Computed values

Q: What does r2SCAN meta-GGA give for orthorhombic BaSiN$_2$ (space group No. 64)?
A: The C$_{44}$ is 27.6 GPa, the C$_{55}$ is 28.8 GPa and the C$_{66}$ is 21.5 GPa.